Simulation summary

[PBEsol ΔSCF on r²SCAN geometries] 4H-silicon carbide, (Be_Si + Cl_C) complex, 4H polytype, charge -1, on the Si site with 4 C at 1.88 to 1.89 Å and the C site with 4 Si at 1.88 to 1.90 Å, atom: Be with 3 C at 1.81 Å and 1 Cl at 2.22 Å, part of the defect (remark: such values missed their lab check, which had only other elements): Be 1s core-level binding energy shift relative to substitutional Be on the Si site in charge state -2 = 1.09 eV